First-principles data

[r2SCAN+rVV10] K3In2P3 (Cmcm): calculated min. direct gap = 1.50 eV
[r2SCAN] ordered ZrPdCuIn0.5Ga0.5 (P-4m2): unscreened plasma energy of the conduction electrons = 3.74 eV, minimum unscreened plasma energy over polarizations = 3.58 eV, lowest plasmon frequency = 13.64 eV, localised surface plasmon Q factor (−ε1/ε2) for 633 nm light = 0.00, opaque-surface solar absorptance α_sol = 49 %, daylight transmission at 10 nm thickness = 35 %
[r2SCAN+U] Sr2MnPaO6 (I4/mmm): minimum manganese–oxygen bond distance d_min = 1.92 Å, minimum protactinium–oxygen bond distance d_min = 2.11 Å, minimum strontium–oxygen bond distance d_min = 2.88 Å
[r2SCAN+rVV10] C24H12Br2F8N6O2 (P-1): [011] hole mass = 5.2 m0, mh* at 8° from [110] = 33 m0